| Crystal | Space group | System | Method | Remark | Result |
|---|---|---|---|---|---|
| W3Sn | Pm-3n | - | hybrid DFT (HSE06) | - | DOS within ~0.2 eV of EF 0.434 states/eV per atom |
| hexagonal Rh2RuSn3U3 | P-6 | - | DFT (r2SCAN) | - | DOS within ~0.2 eV of EF 0.912 states/eV per atom; spin polarisation in the vicinity of the Fermi level 58.07 %; maximum site-projected spin moment 2.129 Bohr magnetons |
| rhombohedral As4Te3 | R-3m | +2.4% biaxial strain in (0001), no Poisson relaxation | HSE06+D3(BJ) | - | DOS within ~0.2 eV of EF 0.057 states/eV per atom |
| tetragonal La3N2Pb | I4/mmm | - | WC | - | DOS within ~0.2 eV of EF 0.608 states/eV per atom |
| orthorhombic CsMn2Rb3Sb4 | Amm2 | - | DFT (r2SCAN) | doubtful | DOS within ~0.2 eV of EF 0.441 states/eV per atom |
| trigonal C4HfTi5 | P3m1 | - | DFT (r2SCAN) | - | DOS within ~0.2 eV of EF 0.294 states/eV per atom |
| orthorhombic CdMg2Se4Sn | Pmm2 | lattice parameters set to Mg2PbSnSe4 values | DFT-LDA | - | DOS within ~0.2 eV of EF 0.097 states/eV per atom |
| cubic WC (tungsten carbide) | F-43m | - | hybrid DFT (HSE06) | - | DOS within ~0.2 eV of EF 0.375 states/eV per atom; ⟨vF⟩ 5.710 10⁵ m/s |
| hexagonal PPbZr2 | P6_3/mmc | -1.5% biaxial strain in (10-10), no Poisson relaxation | vdW-DF3-opt2 | doubtful: the average over energy may be far from the value at the Fermi level itself, and can even change the other way | DOS within ~0.2 eV of EF 0.733 states/eV per atom |
| MnCo4Al2In | Pmmm | - | r2SCAN+rVV10 | doubtful | DOS within ~0.2 eV of EF 0.362 states/eV per atom; spin polarisation in the vicinity of the Fermi level 50.14 %; maximum site-projected spin moment 3.317 Bohr magnetons |
| cubic Ir4MgSc | F-43m | uniaxial [111] strain of -0.5% | HSE12s+SOC | - | DOS within ~0.2 eV of EF 0.704 states/eV per atom |
| orthorhombic Au3In | Pmmn | +2.25% biaxial strain in (001), no Poisson relaxation | vdW-DF-cx | - | DOS within ~0.2 eV of EF 0.324 states/eV per atom |